Relaxed structures from a DFT study of these cases:
- an O vacancy with added H near the interface of amorphous HfO2 on amorphous In3GaZn2O8
- an O vacancy near the interface of amorphous HfO2 on amorphous In3GaZn2O8

They can include metastable forms and reference structures, such as a clean host or a free molecule. Learned potentials proposed many of the starting structures, and made any amorphous part.

A periodic cell (Ga10Hf40In30O159Zn20, charge +2), relaxed in r2SCAN:
259
Lattice="11 0 0 0 11 0 0 0 26.6804" pbc="T T T"
O 4.395 5.74 0.343
In 1.744 9.245 0.275
O 5.092 10.983 0.522
Ga 0.86 4.063 0.737
O 3.496 8.262 0.746
In 9.648 1.811 0.93
O 10.528 5.375 0.9
Zn 5.075 1.844 1.096
O 0.429 7.769 1.14
O 7.021 5.284 1.425
Zn 6.926 7.378 1.438
O 7.431 9.655 1.505
O 8.876 7.334 1.631
In 9.649 9.379 1.784
O 0.621 2.598 1.92
O 0.737 10.192 1.928
In 1.91 0.934 2.007
O 1.971 5.047 1.96
In 4.872 9.508 1.987
In 3.668 6.507 2.104
In 8.904 5.229 2.311
Zn 7.234 0.381 2.358
Zn 5.913 4.108 2.437
Ga 0.756 6.433 2.411
O 9.27 0.391 2.451
O 3.601 2.127 2.483
O 6.457 2.261 2.461
O 9.188 3.176 2.744
O 5.394 7.605 2.769
O 3.14 10.392 3.001
Zn 3.034 3.797 3.282
O 2.128 7.301 3.348
O 4.605 5.022 3.477
O 5.768 10.687 3.603
O 10.53 5.863 3.651
In 1.563 9.216 3.751
Zn 4.226 0.837 3.926
Zn 7.768 2.456 3.89
O 10.303 9.08 3.906
In 0.02 3.374 3.971
O 7.913 5.603 4.22
O 0.736 1.261 4.288
In 9.971 0.133 4.47
In 5.761 6.588 4.646
In 9.234 7.354 4.573
O 8.009 0.669 4.832
O 1.855 3.986 4.773
O 7.293 8.079 4.869
In 6.634 9.905 5.361
O 3.542 1.263 5.632
O 7.006 3.092 5.577
O 9.784 3.636 5.634
Ga 8.059 4.627 5.823
O 3.846 6.982 5.772
O 1.852 9.35 5.862
In 2.584 5.334 6.165
In 1.558 0.982 6.253
O 6.31 5.493 6.311
O 10.592 0.03 6.516
O 9.982 7.738 6.471
O 4.814 9.694 6.551
Ga 3.364 8.52 6.659
In 7.625 1.426 6.773
Zn 5.419 3.577 6.776
Zn 0.167 9.164 6.91
Ga 4.325 0.413 7.105
O 7.549 10.373 7.196
O 3.734 4.214 7.436
O 5.648 1.599 7.488
O 8.78 5.155 7.529
O 1.019 5.564 7.497
In 10.675 3.948 7.569
O 0.789 2.174 7.9
Ga 9.159 6.956 7.869
O 2.737 0.242 8.012
O 8.951 2.257 8.073
Zn 6.307 6.07 8.114
O 7.539 7.531 8.475
O 2.925 8.13 8.457
In 10.188 0.61 8.595
O 6.214 4.013 8.607
O 0.235 9.75 8.842
Zn 1.382 6.736 9.042
In 6.993 9.469 9.01
Zn 2.165 1.978 9.256
In 8.088 3.768 9.346
O 10.328 7.024 9.301
Zn 5.729 1.7 9.52
In 4.22 4.463 9.486
In 2.264 9.83 9.604
O 5.522 10.79 9.705
O 3.984 2.448 9.85
O 10.117 4.279 9.759
O 5.444 6.18 9.854
O 8.829 10.14 9.853
O 2.72 5.853 10.247
Ga 10.297 8.824 10.319
O 10.142 1.341 10.574
O 7.271 2.295 10.615
In 4.054 7.496 10.598
O 2.042 0.574 10.698
O 1.121 8.124 10.741
Ga 9.745 5.93 10.809
O 6.09 8.634 10.867
O 1.696 3.15 11.013
O 8.01 5.077 11.159
In 8.336 0.624 11.396
O 9.038 7.639 11.353
O 3.474 9.315 11.359
In 10.709 3.137 11.489
In 6.957 6.854 11.486
Ga 5.169 10.208 11.519
Zn 0.581 0.42 11.889
In 3.445 1.937 11.877
In 2.087 4.92 12.05
O 4.023 4.044 12.131
O 10.636 9.757 12.13
O 5.312 0.976 12.227
O 10.817 5.248 12.182
Zn 7.124 3.367 12.296
O 4.995 6.817 12.551
In 1.26 8.4 12.809
O 7.633 10.245 12.779
O 10.762 1.722 13.069
O 7.825 1.823 13.225
In 9.032 8.76 13.202
Ga 4.808 5.166 13.316
O 2.465 0.982 13.483
O 2.151 6.527 13.461
O 5.089 9.931 13.585
O 6.391 4.348 13.739
O 7.455 7.441 13.701
O 1.256 3.937 13.903
O 10.608 7.577 13.928
Zn 5.664 8.144 13.895
Hf 6.401 0.494 14.126
Hf 0.171 5.647 14.319
Zn 3.338 10.444 14.31
Zn 9.361 1.332 14.397
Hf 1.152 2.006 14.709
O 2.194 8.819 14.698
O 5.119 1.942 15.042
O 4.194 5.289 15.07
O 9.435 5.312 15.239
O 8.154 0.182 15.323
Zn 7.907 6.573 15.34
O 0.527 0.108 15.421
Hf 3.06 7.022 15.417
O 10.348 2.582 15.524
O 4.852 7.991 15.646
Hf 5.737 3.849 15.709
O 1.318 6.028 15.978
O 2.436 2.429 16.206
O 5.902 10.807 16.171
O 7.438 2.683 16.251
O 3.126 10.735 16.282
O 6.855 5.348 16.443
Hf 9.137 3.77 16.558
Hf 1.327 9.845 16.62
Hf 4.366 1.203 16.851
O 7.661 7.893 16.902
Hf 7.793 0.787 17.213
Hf 5.819 8.943 17.155
O 4.702 3.377 17.344
O 10.796 8.193 17.337
O 2.59 7.804 17.356
O 0.126 4.186 17.58
O 9.508 10.658 17.661
Hf 1.994 3.328 17.908
Hf 0.884 6.559 17.921
O 9.23 2.111 18.163
O 8.698 4.775 18.217
O 5.972 1.248 18.314
Hf 9.048 8.755 18.29
Hf 7.04 6.033 18.369
O 5.364 7.401 18.427
O 4.528 9.897 18.499
O 7.244 9.972 18.458
O 1.284 10.696 18.46
O 3.351 1.877 18.661
O 2.266 5.137 18.81
O 0.861 2.158 19.093
Hf 10.477 0.562 19.219
Hf 10.098 3.698 19.448
O 6.011 4.788 19.375
Hf 3.686 8.156 19.422
Hf 5.244 2.974 19.45
O 8.344 7.198 19.478
O 10.735 5.884 19.57
O 1.543 7.668 19.721
O 10.062 9.419 19.945
Hf 5.936 10.72 20.006
Hf 2.506 0.666 20.087
O 6.837 2.398 20.497
O 4.526 1.024 20.71
O 9.826 1.949 20.678
O 8.739 4.505 20.728
O 3.662 6.587 20.721
O 2.72 9.699 20.72
Hf 1.573 5.727 20.752
O 5.1 9.048 20.896
O 0.624 0.172 20.992
O 0.515 3.966 21.058
O 4.303 3.68 21.155
Hf 9.317 6.354 21.158
Hf 0.709 9.067 21.202
O 7.386 10.633 21.331
O 2.299 1.902 21.715
O 0.149 6.966 21.906
Hf 7.513 3.451 21.974
Hf 0.305 2.106 22.1
O 8.041 7.61 22.09
Hf 4.454 5.473 22.26
O 6.46 5.181 22.393
O 2.302 5.611 22.612
Hf 3.932 9.118 22.603
Hf 4.164 2.131 22.655
Hf 8.222 9.523 22.661
O 1.989 8.558 22.823
O 10.242 9.387 22.779
O 4.229 0.013 23.111
O 8.915 5.386 23.087
O 6.216 2.332 23.235
O 8.942 2.6 23.249
O 4.843 7.364 23.29
O 0.616 0.651 23.721
O 4.078 4.024 23.65
O 0.469 3.229 23.815
Hf 7.297 6.584 23.818
Hf 1.384 6.877 23.873
O 8.646 10.914 24.232
O 7.303 8.644 24.274
O 3.224 1.8 24.548
Hf 9.762 4.192 24.532
Hf 7.555 1.687 24.666
Hf 10.523 10.232 24.695
O 6.156 0.178 24.927
O 10.962 5.895 24.92
O 3.764 9.185 24.864
O 5.785 5.778 24.997
O 2.832 6.306 25.096
Hf 4.152 0.103 25.267
Hf 1.207 1.872 25.27
O 0.604 8.49 25.251
O 8.07 3.501 25.462
O 8.428 6.262 25.511
Hf 3.888 4.313 25.618
Hf 4.529 7.376 25.604
Hf 7.299 9.892 26.1
O 10.881 0.536 26.202
O 10.627 3.102 26.197
O 9.307 9.138 26.232
O 2.199 3.486 26.284
Zn 6.786 4.661 26.302
O 5.303 3.135 26.38
Hf 10.056 7.094 26.364
O 2.42 0.303 26.532
O 7.968 0.946 26.612
O 6.074 8.278 26.576

A periodic cell (Ga10HHf40In30O159Zn20, charge +3), relaxed in r2SCAN:
260
Lattice="11 0 0 0 11 0 0 0 26.6804" pbc="T T T"
O 4.397 5.721 0.348
In 1.743 9.229 0.277
O 5.103 10.963 0.509
Ga 0.849 4.056 0.732
O 3.494 8.243 0.744
In 9.637 1.803 0.928
O 10.514 5.36 0.89
Zn 5.076 1.828 1.078
O 0.43 7.748 1.135
O 7.015 5.267 1.421
Zn 6.921 7.358 1.436
O 7.426 9.641 1.502
O 8.871 7.319 1.616
In 9.639 9.366 1.782
O 0.61 2.589 1.911
O 0.725 10.175 1.919
In 1.893 0.921 1.998
O 1.966 5.041 1.95
In 4.873 9.489 1.978
In 3.664 6.494 2.109
Zn 7.228 0.374 2.339
In 8.899 5.214 2.307
O 9.261 0.378 2.445
O 3.59 2.116 2.442
Zn 5.905 4.096 2.436
Ga 0.753 6.421 2.414
O 6.432 2.245 2.469
O 9.172 3.159 2.735
O 5.394 7.588 2.769
O 3.138 10.379 2.974
Zn 3.026 3.778 3.249
O 2.124 7.288 3.355
O 4.597 5.006 3.482
O 10.526 5.843 3.647
O 5.767 10.672 3.589
In 1.561 9.209 3.736
Zn 4.234 0.838 3.871
Zn 7.757 2.438 3.888
O 10.299 9.064 3.9
In 0.01 3.349 3.955
O 7.915 5.587 4.217
O 0.733 1.231 4.261
In 9.962 0.116 4.46
In 5.772 6.572 4.641
In 9.241 7.336 4.578
O 1.852 3.947 4.745
O 8.002 0.656 4.832
O 7.301 8.062 4.875
In 6.64 9.893 5.339
O 3.527 1.274 5.57
O 7.005 3.074 5.581
O 9.773 3.583 5.622
Ga 8.067 4.605 5.814
O 3.853 6.964 5.766
O 1.871 9.377 5.845
In 2.603 5.298 6.114
In 1.554 0.959 6.222
O 6.321 5.477 6.308
O 10.584 0.03 6.505
O 10.024 7.724 6.463
O 4.82 9.681 6.543
Ga 3.366 8.507 6.636
In 7.657 1.415 6.777
Zn 5.426 3.571 6.758
Zn 0.184 9.169 6.894
Ga 4.321 0.42 7.004
O 7.563 10.349 7.171
O 3.724 4.173 7.421
O 1.021 5.528 7.423
O 5.66 1.545 7.471
In 10.678 3.911 7.548
O 8.812 5.138 7.511
O 0.799 2.148 7.879
Ga 9.257 6.916 7.873
O 2.792 0.27 8.003
O 8.944 2.247 8.113
Zn 6.341 6.064 8.097
O 2.91 8.127 8.436
O 7.636 7.465 8.501
In 10.227 0.609 8.603
O 6.215 3.959 8.592
O 0.309 9.753 8.802
Zn 1.441 6.701 8.926
In 7.157 9.427 8.982
Zn 2.192 1.993 9.212
O 10.46 7.05 9.298
Zn 5.789 1.823 9.445
In 8.11 3.831 9.371
In 4.212 4.462 9.467
In 2.283 9.881 9.594
O 10.182 4.297 9.721
O 5.417 6.172 9.791
O 8.972 10.093 9.824
O 4.002 2.423 9.852
O 6.286 0.035 10.053
O 2.718 5.907 10.226
Ga 10.371 8.843 10.323
In 4.071 7.572 10.504
O 10.06 1.344 10.585
O 1.951 0.621 10.682
O 7.259 2.457 10.67
O 6.12 8.6 10.718
Ga 9.808 5.977 10.782
O 1.189 8.297 10.863
O 1.705 3.185 10.995
O 8.098 5.221 11.019
O 3.72 9.514 11.12
In 8.171 0.62 11.25
O 9.116 7.694 11.345
In 10.696 3.139 11.437
In 6.968 6.861 11.381
Ga 5.424 10.245 11.574
Zn 0.487 0.433 11.866
In 3.374 1.917 11.856
In 2.107 4.952 12.012
O 4.045 4.06 12.11
O 10.841 5.256 12.176
O 5.307 1.147 12.344
O 10.566 9.812 12.281
Zn 6.571 2.971 12.373
O 4.972 6.846 12.49
O 7.439 10.21 12.668
In 1.11 8.436 12.929
O 10.776 1.783 13.063
In 8.94 8.784 13.179
O 7.797 1.725 13.254
Ga 4.827 5.203 13.289
O 2.437 0.975 13.487
O 2.062 6.532 13.484
O 5.041 9.961 13.559
O 6.365 4.293 13.739
O 7.397 7.439 13.671
Zn 5.599 8.159 13.843
O 1.302 3.95 13.914
O 10.486 7.531 14
Hf 6.385 0.49 14.175
H 8.653 4.766 14.206
Hf 0.22 5.631 14.28
Zn 3.304 10.457 14.313
Zn 9.366 1.292 14.355
Hf 1.141 2.012 14.699
O 2.159 8.821 14.732
O 9.197 5.134 14.929
O 4.171 5.311 15.04
O 5.077 1.935 15.086
O 8.164 0.119 15.318
O 0.502 0.128 15.445
Zn 7.731 6.66 15.366
Hf 3.035 7.035 15.441
O 10.317 2.609 15.477
O 4.837 7.997 15.624
Hf 5.656 3.851 15.729
O 1.255 6.044 15.979
O 2.419 2.405 16.216
O 5.898 10.801 16.192
O 7.371 2.639 16.253
O 3.113 10.709 16.29
O 6.805 5.344 16.438
Hf 9.082 3.634 16.622
Hf 1.293 9.86 16.643
Hf 4.325 1.188 16.879
O 7.641 7.894 16.915
Hf 7.745 0.73 17.205
Hf 5.779 8.934 17.172
O 4.626 3.396 17.366
O 2.587 7.783 17.363
O 10.787 8.207 17.357
O 0.129 4.176 17.557
O 9.48 10.677 17.695
Hf 2.004 3.327 17.912
Hf 0.875 6.56 17.941
O 9.194 2.148 18.13
O 8.757 4.879 18.123
O 5.945 1.24 18.32
Hf 9.041 8.758 18.319
Hf 7.042 6.037 18.377
O 5.349 7.389 18.432
O 4.508 9.892 18.505
O 7.217 9.957 18.458
O 1.265 10.71 18.477
O 3.329 1.859 18.678
O 2.251 5.143 18.815
O 0.837 2.177 19.092
Hf 10.466 0.573 19.244
O 6.036 4.757 19.352
Hf 5.231 2.964 19.47
Hf 10.129 3.736 19.451
O 8.329 7.21 19.493
Hf 3.676 8.154 19.451
O 10.733 5.888 19.577
O 1.54 7.672 19.731
O 10.055 9.424 19.956
Hf 5.921 10.72 20.024
Hf 2.49 0.668 20.119
O 6.825 2.38 20.502
O 4.51 1.021 20.725
O 9.809 1.977 20.662
O 8.696 4.518 20.657
O 3.658 6.578 20.73
O 2.704 9.702 20.735
Hf 1.575 5.734 20.769
O 5.085 9.045 20.902
O 0.599 0.179 21.006
O 0.494 3.98 21.068
O 4.292 3.681 21.156
Hf 9.307 6.346 21.171
Hf 0.697 9.065 21.224
O 7.384 10.62 21.327
O 2.278 1.911 21.73
O 0.144 6.965 21.908
Hf 7.529 3.444 21.966
Hf 0.277 2.108 22.12
O 8.04 7.601 22.1
Hf 4.452 5.469 22.28
O 6.457 5.169 22.386
O 2.297 5.607 22.623
Hf 3.923 9.113 22.622
Hf 4.158 2.131 22.667
Hf 8.211 9.515 22.672
O 1.981 8.553 22.832
O 10.232 9.379 22.786
O 4.215 0.011 23.113
O 8.908 5.351 23.054
O 6.219 2.332 23.222
O 8.957 2.585 23.237
O 4.84 7.356 23.291
O 0.598 0.65 23.723
O 4.073 4.017 23.656
O 0.472 3.232 23.819
Hf 7.289 6.569 23.818
Hf 1.381 6.87 23.89
O 8.638 10.905 24.234
O 7.288 8.632 24.276
Hf 9.757 4.188 24.538
O 3.22 1.797 24.553
Hf 7.547 1.677 24.66
Hf 10.513 10.224 24.706
O 6.15 0.172 24.913
O 10.957 5.887 24.917
O 3.765 9.173 24.863
O 5.779 5.767 24.994
O 2.828 6.295 25.105
Hf 4.146 0.095 25.268
Hf 1.201 1.863 25.274
O 0.599 8.481 25.254
O 8.059 3.492 25.445
O 8.434 6.234 25.487
Hf 3.879 4.299 25.626
Hf 4.527 7.363 25.611
Hf 7.285 9.885 26.101
O 10.875 0.527 26.208
O 10.616 3.09 26.189
O 9.295 9.127 26.227
O 2.19 3.474 26.286
Zn 6.777 4.642 26.299
O 5.304 3.118 26.365
Hf 10.049 7.085 26.366
O 2.414 0.287 26.525
O 7.954 0.941 26.611
O 6.071 8.263 26.579

A periodic cell (Ga10HHf40In30O159Zn20, charge +3), relaxed in r2SCAN:
260
Lattice="11 0 0 0 11 0 0 0 26.6804" pbc="T T T"
O 4.384 5.728 0.341
In 1.732 9.235 0.269
O 5.083 10.974 0.51
Ga 0.847 4.06 0.728
O 3.483 8.25 0.74
In 9.635 1.806 0.925
O 10.511 5.365 0.891
Zn 5.062 1.839 1.074
O 0.42 7.758 1.134
O 7.007 5.278 1.422
Zn 6.917 7.37 1.43
O 7.416 9.641 1.495
O 8.866 7.326 1.629
In 9.634 9.372 1.78
O 0.605 2.592 1.909
O 1.96 5.044 1.949
O 0.72 10.183 1.916
In 1.892 0.926 1.992
In 4.863 9.496 1.973
In 3.657 6.5 2.104
Zn 7.218 0.382 2.315
In 8.892 5.217 2.303
O 9.253 0.382 2.443
O 3.583 2.124 2.447
Zn 5.897 4.102 2.429
Ga 0.745 6.425 2.408
O 6.427 2.252 2.462
O 9.166 3.163 2.736
O 5.386 7.596 2.764
O 3.131 10.386 2.978
Zn 3.019 3.786 3.253
O 2.116 7.292 3.353
O 4.591 5.012 3.479
O 10.521 5.846 3.645
O 5.762 10.682 3.582
In 1.555 9.213 3.734
Zn 4.226 0.843 3.875
Zn 7.748 2.436 3.882
O 10.297 9.072 3.902
In 0.006 3.357 3.951
O 7.91 5.589 4.214
O 0.726 1.242 4.27
In 9.958 0.124 4.459
In 5.767 6.576 4.633
In 9.236 7.342 4.569
O 1.844 3.961 4.75
O 7.998 0.66 4.832
O 7.296 8.065 4.868
In 6.632 9.897 5.328
O 3.522 1.278 5.578
O 7.002 3.075 5.581
O 9.775 3.596 5.624
Ga 8.064 4.607 5.808
O 3.851 6.974 5.761
O 1.866 9.381 5.846
In 2.59 5.319 6.113
In 1.549 0.961 6.23
O 6.321 5.485 6.304
O 10.581 0.03 6.509
O 10.015 7.723 6.461
O 4.816 9.69 6.541
Ga 3.363 8.515 6.636
Zn 5.42 3.574 6.746
In 7.643 1.408 6.777
Zn 0.177 9.169 6.892
Ga 4.318 0.427 7.014
O 7.558 10.341 7.163
O 3.724 4.189 7.404
O 1.023 5.538 7.446
O 5.654 1.556 7.482
In 10.688 3.918 7.543
O 8.81 5.135 7.512
O 0.791 2.15 7.896
Ga 9.246 6.918 7.871
O 2.788 0.272 8.012
O 8.942 2.24 8.103
Zn 6.317 6.075 8.091
O 2.917 8.125 8.434
O 7.626 7.455 8.508
In 10.215 0.604 8.606
O 6.205 3.971 8.582
O 0.306 9.752 8.808
Zn 1.428 6.718 8.962
In 7.149 9.421 8.976
Zn 2.174 1.986 9.24
In 8.107 3.837 9.321
O 10.43 7.037 9.306
In 4.199 4.474 9.447
Zn 5.777 1.841 9.471
In 2.283 9.869 9.592
O 10.149 4.306 9.74
O 3.989 2.446 9.846
O 5.429 6.167 9.808
O 8.965 10.093 9.815
O 6.273 0.034 10.022
O 2.718 5.883 10.232
Ga 10.364 8.832 10.317
In 4.066 7.544 10.53
O 10.04 1.354 10.599
O 1.974 0.609 10.702
O 7.266 2.495 10.665
O 6.119 8.609 10.734
Ga 9.784 5.96 10.807
O 1.192 8.232 10.82
O 1.684 3.166 11.029
O 8.058 5.139 11.135
O 3.68 9.47 11.147
In 8.115 0.636 11.217
O 9.083 7.668 11.339
In 6.967 6.865 11.425
In 10.681 3.145 11.462
Ga 5.375 10.228 11.559
Zn 0.459 0.434 11.817
In 3.438 1.932 11.857
In 2.072 4.95 12.032
O 3.983 4.055 12.162
O 10.839 5.257 12.186
O 10.604 9.779 12.214
O 5.284 1.018 12.297
Zn 7.143 3.42 12.34
O 4.985 6.844 12.501
O 7.522 10.253 12.69
In 1.158 8.409 12.889
O 10.781 1.761 13.096
O 7.798 1.814 13.219
In 8.966 8.798 13.174
Ga 4.804 5.2 13.293
O 2.527 0.977 13.507
O 2.118 6.527 13.483
O 5.097 9.915 13.579
O 7.439 7.436 13.677
O 6.39 4.401 13.751
Zn 5.649 8.123 13.889
O 1.191 3.916 13.973
O 10.518 7.571 13.973
Hf 6.374 0.534 14.119
Zn 9.343 1.21 14.257
Hf 0.16 5.651 14.329
Zn 3.368 10.409 14.322
Hf 1.233 1.967 14.643
O 2.17 8.828 14.711
O 5.076 1.965 15.049
O 4.203 5.316 15.066
O 9.423 5.212 15.195
O 8.154 0.135 15.29
Zn 7.913 6.552 15.297
Hf 3.034 7.024 15.425
O 0.529 0.142 15.457
O 4.825 8.001 15.633
O 10.273 2.394 15.669
Hf 5.693 3.846 15.696
O 1.299 6.032 15.994
O 2.416 2.431 16.209
O 7.387 2.634 16.228
O 5.891 10.829 16.168
O 3.121 10.733 16.285
H 10.375 1.732 16.374
O 6.978 5.245 16.442
Hf 8.975 3.835 16.621
Hf 1.327 9.84 16.644
Hf 4.342 1.215 16.866
O 7.627 7.86 16.889
Hf 5.788 8.952 17.143
Hf 7.751 0.758 17.19
O 4.689 3.395 17.347
O 10.771 8.197 17.333
O 2.56 7.834 17.351
O 0.068 4.163 17.557
O 9.49 10.664 17.653
Hf 1.95 3.332 17.904
Hf 0.863 6.572 17.933
O 9.195 2.111 18.132
O 5.95 1.247 18.316
O 8.658 4.771 18.28
Hf 9.023 8.751 18.28
Hf 6.998 6.064 18.366
O 5.333 7.397 18.402
O 7.222 9.962 18.435
O 4.511 9.896 18.491
O 1.266 10.687 18.469
O 3.323 1.891 18.662
O 2.235 5.138 18.795
O 0.82 2.141 19.07
Hf 10.444 0.537 19.249
O 5.983 4.807 19.368
Hf 3.663 8.16 19.433
Hf 5.224 2.986 19.457
Hf 10.094 3.683 19.459
O 8.316 7.194 19.468
O 10.715 5.877 19.565
O 1.526 7.667 19.72
O 10.04 9.415 19.933
Hf 5.914 10.719 20.004
Hf 2.489 0.667 20.092
O 6.819 2.415 20.491
O 4.508 1.021 20.705
O 9.806 1.937 20.673
O 3.643 6.58 20.71
O 2.701 9.697 20.718
O 8.747 4.487 20.751
Hf 1.557 5.72 20.755
O 5.08 9.044 20.887
O 0.604 0.162 20.996
O 0.515 3.949 21.044
O 4.279 3.679 21.152
Hf 9.296 6.347 21.164
Hf 0.691 9.059 21.211
O 7.381 10.628 21.306
O 2.277 1.894 21.714
O 0.131 6.957 21.899
Hf 7.496 3.451 21.983
Hf 0.284 2.095 22.113
O 8.023 7.61 22.083
Hf 4.438 5.474 22.263
O 6.444 5.182 22.386
O 2.285 5.61 22.61
Hf 3.914 9.115 22.607
Hf 4.148 2.129 22.657
Hf 8.203 9.523 22.656
O 1.97 8.551 22.818
O 10.222 9.382 22.773
O 4.215 0.01 23.104
O 8.898 5.39 23.09
O 6.2 2.326 23.231
O 8.933 2.595 23.246
O 4.825 7.361 23.282
O 4.062 4.021 23.645
O 0.598 0.646 23.718
O 0.461 3.227 23.81
Hf 7.28 6.584 23.819
Hf 1.369 6.87 23.88
O 8.63 10.913 24.227
O 7.284 8.643 24.266
O 3.211 1.796 24.542
Hf 9.749 4.185 24.531
Hf 7.537 1.683 24.668
Hf 10.503 10.226 24.696
O 6.142 0.172 24.917
O 10.945 5.889 24.917
O 3.748 9.177 24.856
O 5.766 5.773 24.989
O 2.816 6.298 25.095
O 0.59 8.484 25.245
Hf 4.138 0.097 25.261
Hf 1.195 1.864 25.27
O 8.057 3.498 25.458
O 8.406 6.263 25.513
Hf 3.877 4.304 25.616
Hf 4.512 7.368 25.605
Hf 7.282 9.883 26.093
O 10.864 0.529 26.199
O 10.615 3.094 26.188
O 9.291 9.132 26.225
O 2.188 3.477 26.28
Zn 6.775 4.662 26.296
O 5.301 3.124 26.358
Hf 10.04 7.088 26.363
O 2.404 0.294 26.52
O 7.947 0.941 26.615
O 6.06 8.269 26.569
